Simulation summary

ZnO | r²SCAN | distance from Zn to O (the 3 nearest O): 1.97 Å | stretching force constant between Zn and O (the 3 nearest O): 6.0 eV/Å² | distance from Zn to O (the 4th nearest O): 1.98 Å | stretching force constant between Zn and O (the 4th nearest O): 5.6 eV/Å²
wurtzite BeO (P63mc), Zn on Be's site, charge -2 | r²SCAN | distance from Zn to O (the 2 nearest O): 1.98 Å | stretching force constant between Zn and O (the 2 nearest O): 7.6 eV/Å² | distance from Zn to O (the 3rd nearest O): 2.09 Å | stretching force constant between Zn and O (the 3rd nearest O): 4.5 eV/Å² | distance from Zn to Be (the nearest Be): 2.12 Å | stretching force constant between Zn and Be (the nearest Be): 7.1 eV/Å²
bixbyite In$_{2}$O$_{3}$ (Ia$\bar{3}$, no. 206), Zn$_{\mathrm{i}}$ defect, charge +2 | r²SCAN | distance from Zn to O (the 3 nearest O): 2.09 Å | stretching force constant between Zn and O (the 3 nearest O): 2.6 eV/Å² | distance from Zn to O (the 4th to 6th nearest O): 2.29 Å | stretching force constant between Zn and O (the 4th to 6th nearest O): -0.5 eV/Å² | distance from Zn to In (the nearest In): 2.60 Å | stretching force constant between Zn and In (the nearest In): 6.1 eV/Å²
MgO, Zn$_{\mathrm{Mg}}$ defect, neutral | HSE | distance from Zn to O (the 6 nearest O): 2.13 Å | stretching force constant between Zn and O (the 6 nearest O): 1.5 eV/Å²
monoclinic ZrO2 (P21/c), Zn on Zr's site, charge -2 | r²SCAN | distance from Zn to O (the 4th nearest O): 2.22 Å | stretching force constant between Zn and O (the 4th nearest O): 0.1 eV/Å² | distance from Zn to O (the 5th nearest O): 2.33 Å | stretching force constant between Zn and O (the 5th nearest O): -1.2 eV/Å² | distance from Zn to O (the 6th nearest O): 2.35 Å | stretching force constant between Zn and O (the 6th nearest O): -1.2 eV/Å²